| formula | symmetry | theory | result | experiment |
|---|---|---|---|---|
| ScZrGeTe | #160 | DFT (r2SCAN) | mass per unit volume 6.05 g/cc; formation energy with respect to competing phases 122 meV/atom; cohesive energy (E_coh) 5.01 eV atom⁻¹; DOS(E_F) 0.46 per eV per atom | - |
| LiBe5NOF12 | #5 | r2SCAN+D3 | mass per unit volume 1.41 g/cc; formation energy with respect to competing phases 48 meV/atom | - |
| Ge3N4 (germanium nitride) | #215 | DFT (r2SCAN) | mass per unit volume 5.57 g/cc; formation energy with respect to competing phases 184 meV/atom; cohesive energy (E_coh) 4.38 eV atom⁻¹ | Ge3N4 (rhombohedral, R-3): density 5.25 g/cm³ (pycnometry) |
| antifluorite magnesium germanide | #225 | DFT (r2SCAN) | mass per unit volume 3.12 g/cc; formation energy with respect to competing phases -101 meV/atom; cohesive energy (E_coh) 2.79 eV atom⁻¹ | density 3.08 g/cm³ (antifluorite) |
| GaGeO3 | P-31m | DFT (r2SCAN) | mass per unit volume 5.02 g/cc; formation energy with respect to competing phases 59 meV/atom; cohesive energy (E_coh) 4.85 eV atom⁻¹ | - |
| LaMg2Sb2 | #164 | r2SCAN+rVV10 | mass per unit volume 4.98 g/cc; formation energy with respect to competing phases -1 meV/atom; cohesive energy (E_coh) 3.55 eV atom⁻¹; DOS(E_F) 0.40 per eV per atom | - |
| HfTaMoTc | F-43m | DFT (r2SCAN) | mass per unit volume 13.63 g/cc; formation energy with respect to competing phases 67 meV/atom; cohesive energy (E_coh) 6.85 eV atom⁻¹; DOS(E_F) 0.71 per eV per atom | - |
| Sc2ZnC | #129 | DFT (r2SCAN) | mass per unit volume 4.37 g/cc; formation energy with respect to competing phases 119 meV/atom; cohesive energy (E_coh) 4.75 eV atom⁻¹; DOS(E_F) 0.27 per eV per atom | - |
| BiInO2 | R-3m | r2SCAN+rVV10 | mass per unit volume 8.89 g/cc; formation energy with respect to competing phases 60 meV/atom; cohesive energy (E_coh) 4.14 eV atom⁻¹; DOS(E_F) 0.13 per eV per atom | - |
| Ba3Zn7O10 | #36 | DFT (r2SCAN) | mass per unit volume 6.23 g/cc; formation energy with respect to competing phases 35 meV/atom; cohesive energy (E_coh) 4.22 eV atom⁻¹ | - |
| Hf3Pt3Sb4 | #220 | DFT (r2SCAN) | mass per unit volume 12.88 g/cc; formation energy with respect to competing phases 105 meV/atom; cohesive energy (E_coh) 5.43 eV atom⁻¹ | - |
| RbNi2P2 | Cmcm | DFT (r2SCAN) | mass per unit volume 4.40 g/cc; formation energy with respect to competing phases -54 meV/atom; cohesive energy (E_coh) 3.96 eV atom⁻¹; DOS(E_F) 0.27 per eV per atom | - |